Computed values

EuAg3Ga in I4mm
functional: DFT-r2SCAN
bulk modulus K: 65 GPa

Cd4Mg2SSe3Te2 in #5
functional: SevenNet-l3i5 (machine-learned potential)
bulk modulus K: 41 GPa

SiV6W in #200
functional: DFT-PBEsol
bulk modulus K: 213 GPa

MgSe2Sn in #166
functional: PET-OMAD-S (machine-learned potential)
bulk modulus K: 57 GPa